DFT results

| formula | system | functional | remark | result |
|---|---|---|---|---|
| amorphous In-Ga-Zn oxide (In:Ga:Zn = 2:1:2) | O atom (bonded to 2 In and 2 Ga; 3.25 Å from the defect) at an O vacancy with one H 2.3 Å away (charge -1; as H on metal; the missing O was bonded to 2 In and 1 Zn; the metals nearest to the vacant site are In at 1.6 Å, In at 1.8 Å, Zn at 2.3 Å, Zn at 2.8 Å and Zn at 3.3 Å) | r²SCAN | such values missed their lab check; a learned potential made the glass; metals trap two of the electrons, and in HSE06 such forms are almost never as stable as charge +1 | C_Q(¹⁷O) 2.07 MHz; quadrupolar asymmetry parameter η_Q 0.27 |
| non-crystalline Ga-Zn oxide of metal composition Ga:Zn = 1:1 | O atom (bonded to 2 Ga and 1 Zn; 3.18 Å from the defect) at an O vacancy (charge +2; the missing O was bonded to 3 Ga; nearest metals Ga at 1.8 Å, Ga at 1.8 Å, Ga at 2.3 Å, Zn at 3.3 Å and Zn at 3.4 Å) | LAK on r2SCAN geometries | such values missed their lab check; a learned potential made the glass; includes a lasting rearrangement of the glass | C_Q(¹⁷O) 4.84 MHz |
| In-Ga-Zn oxide (amorphous, 1:1:2 metal atomic ratio) | O atom (bonded to 1 In, 1 Ga and 1 Zn; 3.01 Å from the defect) at interstitial H (charge -1; as H on metal; nearest metals Zn at 1.7 Å, Ga at 1.7 Å, Zn at 2.6 Å, Ga at 3.2 Å and In at 3.3 Å) | HSE06 on r2SCAN geometries | such values missed their lab check; a learned potential made the glass; usually not the lowest form at this charge; includes a lasting rearrangement of the glass | C_Q(¹⁷O) 5.16 MHz |
| amorphous In-Zn oxide (In:Zn = 1:1) | O atom (bonded to 2 In and 2 Zn; 2.86 Å from the defect) at interstitial H (charge -1; as a hydroxyl; nearest metals Zn at 2.4 Å, Zn at 2.5 Å, Zn at 2.8 Å, Zn at 2.8 Å and Zn at 2.8 Å) | LAK on r2SCAN geometries | such values missed their lab check; a learned potential made the glass; it may ionize in a larger cell; metals trap two of the electrons, and in HSE06 such forms are almost never as stable as charge +1 | C_Q(¹⁷O) -1.07 MHz |
| amorphous In-Ga-Zn oxide (In:Ga:Zn = 1:3:6) | O atom (bonded to 1 Ga and 3 Zn; 2.93 Å from the defect) at an O vacancy holding two H (charge 0; as two H on metals; the missing O was bonded to 1 Ga and 3 Zn; nearest metals Ga at 1.6 Å, Zn at 2.1 Å, Zn at 2.2 Å, Zn at 2.7 Å and Zn at 3.4 Å) | LAK on r2SCAN geometries | such values missed their lab check; a learned potential made the glass | C_Q(¹⁷O) -2.58 MHz |
| In-Ga-Zn oxide (amorphous, 1:2:1 metal atomic ratio) | O atom (bonded to 1 In, 2 Ga and 1 Zn; 3.46 Å from the defect) at interstitial H (charge +1; as a hydroxyl; nearest metals In at 2.6 Å, Zn at 2.7 Å, In at 2.8 Å, Zn at 2.9 Å and In at 3.0 Å) | r²SCAN | such values missed their lab check; a learned potential made the glass; the sign means little, as η is near 1 | C_Q(¹⁷O) 2.70 MHz; quadrupolar asymmetry parameter η_Q 0.95 |
| non-crystalline In-Ga oxide of metal composition In:Ga = 2:1 | O atom (bonded to 3 In and 1 Ga; 2.80 Å from the defect) at an O vacancy (charge 0; the missing O was bonded to 2 In and 1 Ga; nearest metals Ga at 1.7 Å, In at 1.9 Å, In at 2.4 Å, In at 3.0 Å and Ga at 3.1 Å) | HSE06 on r2SCAN geometries | such values missed their lab check; a learned potential made the glass | C_Q(¹⁷O) 3.28 MHz |
| non-crystalline In-Zn oxide of metal composition In:Zn = 5:1 | O atom (bonded to 3 In; to 4 In without the defect; 2.78 Å from the defect) at an O vacancy holding two H (charge 0; as two H on metals; the missing O was bonded to 2 In and 1 Zn; nearest metals Zn at 2.0 Å, In at 2.2 Å, In at 2.5 Å, Zn at 2.7 Å and In at 3.5 Å) | LAK on r2SCAN geometries | such values missed their lab check; a learned potential made the glass; includes a lasting rearrangement of the glass | C_Q(¹⁷O) 3.28 MHz |
| non-crystalline In-Zn oxide of metal composition In:Zn = 1:5 | O atom (neighbours Zn at 1.98 Å (which has 4 O), In at 2.05 Å (4 O), In at 2.07 Å (5 O); 2.35 Å from the defect) at an O vacancy (charge +2; the missing O was bonded to 2 In and 2 Zn; nearest metals In at 2.4 Å, In at 2.5 Å, Zn at 2.6 Å, Zn at 2.6 Å and Zn at 3.4 Å) | HSE06 on r2SCAN geometries | such values missed their lab check; a learned potential made the glass | C_Q(¹⁷O) 6.19 MHz; quadrupolar asymmetry parameter η_Q 0.42 |
| non-crystalline Ga-Zn oxide of metal composition Ga:Zn = 2:1 | O atom (neighbours Ga at 1.84 Å (which has 5 O), Ga at 1.86 Å (4 O), Ga at 1.96 Å (3 O); 2.85 Å from the defect) at an O vacancy (charge 0; the missing O was bonded to 3 Ga; nearest metals Ga at 1.5 Å, Ga at 1.9 Å, Ga at 2.2 Å, Ga at 3.1 Å and Zn at 3.4 Å) | LAK on r2SCAN geometries | such values missed their lab check; a learned potential made the glass; includes a lasting rearrangement of the glass | C_Q(¹⁷O) 5.76 MHz; quadrupolar asymmetry parameter η_Q 0.14 |
| In-Ga-Zn oxide (amorphous, 3:1:1 metal atomic ratio) | O atom (bonded to 1 In, 1 Ga and 1 Zn; 2.48 Å from the defect) at an O vacancy holding one H (charge +1; as H on metal; the missing O was bonded to 2 In and 2 Zn; nearest metals Zn at 1.5 Å, In at 2.2 Å, In at 2.3 Å, Zn at 2.3 Å and Zn at 3.4 Å) | r²SCAN | such values missed their lab check; a learned potential made the glass; the sign means little, as η is near 1 | C_Q(¹⁷O) -3.03 MHz; quadrupolar asymmetry parameter η_Q 1 |
| non-crystalline In-Ga oxide of metal composition In:Ga = 3:1 | O atom (bonded to 3 In and 1 Ga; 3.71 Å from the defect) at interstitial H (charge +1; as a hydroxyl; nearest metals In at 2.6 Å, Ga at 2.6 Å, Ga at 2.7 Å, In at 2.9 Å and In at 2.9 Å) | LAK on r2SCAN geometries | such values missed their lab check; a learned potential made the glass | C_Q(¹⁷O) -2.64 MHz |
| non-crystalline In-Ga oxide of metal composition In:Ga = 1:2 | O atom (bonded to 4 In; 2.41 Å from the defect) at interstitial H (charge -1; as H on metal; nearest metals Ga at 1.8 Å, In at 2.0 Å, In at 2.7 Å, Ga at 3.2 Å and In at 3.4 Å) | r²SCAN | such values missed their lab check; a learned potential made the glass; usually not the lowest form at this charge; the sign means little, as η is near 1 | C_Q(¹⁷O) -2.24 MHz; quadrupolar asymmetry parameter η_Q 0.96 |
| In-Ga-Zn oxide (amorphous, 1:4:1 metal atomic ratio) | O atom (bonded to 3 Ga; 2.52 Å from the defect) at an O vacancy holding one H (charge -1; as H on metal; the missing O was bonded to 1 In, 1 Ga and 1 Zn; nearest metals Zn at 2.2 Å, Ga at 2.2 Å, In at 2.5 Å, Ga at 2.8 Å and Zn at 3.1 Å) | HSE06 on r2SCAN geometries | such values missed their lab check; a learned potential made the glass; it may ionize in a larger cell; metals trap two of the electrons, and in HSE06 such forms are almost never as stable as charge +1 | C_Q(¹⁷O) 4.77 MHz |
| non-crystalline In-Ga oxide of metal composition In:Ga = 1:5 | O atom (bonded to 2 In and 2 Ga; 3.31 Å from the defect) at an O vacancy (charge 0; the missing O was bonded to 1 In and 2 Ga; nearest metals Ga at 1.5 Å, In at 1.8 Å, Ga at 2.3 Å, Ga at 3.2 Å and Ga at 3.4 Å) | r²SCAN | such values missed their lab check; a learned potential made the glass | C_Q(¹⁷O) 2.19 MHz; quadrupolar asymmetry parameter η_Q 0.41 |
| In-Ga-Zn oxide (amorphous, 2:1:3 metal atomic ratio) | O atom (bonded to 2 In, 1 Ga and 1 Zn; 3.15 Å from the defect) at an O vacancy (charge 0; the missing O was bonded to 2 In and 2 Zn; nearest metals In at 1.3 Å, Zn at 2.1 Å, In at 2.4 Å, Zn at 3.1 Å and Zn at 3.1 Å) | LAK on r2SCAN geometries | such values missed their lab check; a learned potential made the glass | C_Q(¹⁷O) -2.45 MHz |
| non-crystalline Ga-Zn oxide of metal composition Ga:Zn = 1:2 | O atom (bonded to 1 Ga and 2 Zn; 2.99 Å from the defect) at interstitial H (charge -1; as H on metal; nearest metals Ga at 1.6 Å, Ga at 2.4 Å, Zn at 3.0 Å, Zn at 3.2 Å and Zn at 3.3 Å) | r²SCAN | such values missed their lab check; a learned potential made the glass; usually not the lowest form at this charge; includes a lasting rearrangement of the glass | C_Q(¹⁷O) 5.06 MHz; quadrupolar asymmetry parameter η_Q 0.39 |
| In-Ga-Zn oxide (amorphous, 1:3:2 metal atomic ratio) | O atom (bonded to 1 In, 1 Ga and 1 Zn at 1.83 to 2.20 Å), melt-quench model no. 8, without defects | LAK on r2SCAN geometries | such values missed their lab check; a learned potential made the glass | C_Q(¹⁷O) 4.68 MHz |
| In-Ga-Zn oxide (amorphous, 2:3:1 metal atomic ratio) | O atom (bonded to 1 In and 2 Ga; 2.81 Å from the defect) at an O vacancy holding two H (charge 0; as two H on metals; the missing O was bonded to 1 In and 2 Ga; nearest metals Ga at 1.8 Å, In at 2.2 Å, Ga at 2.4 Å, Ga at 3.4 Å and Ga at 3.8 Å) | HSE06 on r2SCAN geometries | such values missed their lab check; a learned potential made the glass | C_Q(¹⁷O) 5.38 MHz |
| non-crystalline Ga-Zn oxide of metal composition Ga:Zn = 1:5 | O atom (bonded to 4 Zn; 3.28 Å from the defect) at interstitial H (charge -1; as a hydroxyl; nearest metals Zn at 2.2 Å, Zn at 2.4 Å, Zn at 2.4 Å, Zn at 2.4 Å and Zn at 2.8 Å) | LAK on r2SCAN geometries | such values missed their lab check; a learned potential made the glass; it may ionize in a larger cell; metals trap two of the electrons, and in HSE06 such forms are almost never as stable as charge +1; includes a lasting rearrangement of the glass | C_Q(¹⁷O) -2.24 MHz |
| amorphous In-Zn oxide (In:Zn = 2:1) | O atom (bonded to 1 In and 2 Zn; 2.92 Å from the defect) at interstitial H (charge +1; as a hydroxyl; nearest metals Zn at 2.5 Å, In at 2.6 Å, In at 2.6 Å, Zn at 2.7 Å and In at 2.8 Å) | r²SCAN | such values missed their lab check; a learned potential made the glass | C_Q(¹⁷O) 3.94 MHz; quadrupolar asymmetry parameter η_Q 0.66 |
| In-Ga-Zn oxide (amorphous, 2:1:1 metal atomic ratio) | O atom (bonded to 2 Ga and 2 Zn; 2.83 Å from the defect) at an O vacancy with one H 2.1 Å away (charge -1; as H on metal; the missing O was bonded to 2 Ga and 1 Zn; the metals nearest to the vacant site are Ga at 1.6 Å, Zn at 1.9 Å, Ga at 1.9 Å, Ga at 2.7 Å and Zn at 3.4 Å) | LAK on r2SCAN geometries | such values missed their lab check; a learned potential made the glass; it may ionize in a larger cell; metals trap two of the electrons, and in HSE06 such forms are almost never as stable as charge +1 | C_Q(¹⁷O) 2.70 MHz |
| amorphous Ga-Zn oxide (Ga:Zn = 5:1) | O atom (bonded to 3 Ga at 1.86 to 1.89 Å), defect-free, quenched sample 3 | LAK on r2SCAN geometries | such values missed their lab check; a learned potential made the glass | C_Q(¹⁷O) 5.50 MHz |
| amorphous In-Ga-Zn oxide (In:Ga:Zn = 5:1:6) | O atom (bonded to 1 In and 3 Zn at 1.96 to 2.22 Å), defect-free, quenched sample 7 | r2SCAN with semicore states | such values missed their lab check; a learned potential made the glass | C_Q(¹⁷O) 2.08 MHz |